Crystal  System  Method  Remark  Removal energy (at the easiest site found, with any ligands taken from the surface) [eV]
H-terminated Si(110) (one H per top Si atom) with 7.2 H per nm² replaced by Br  removal of one surface atom as SiBr2(g), surface area of 1.25 nm² per cell  HSE06//r2SCAN+rVV10  not checked against measurements; a rebuilt layer, which a real surface needn't reach; an upper bound  3.98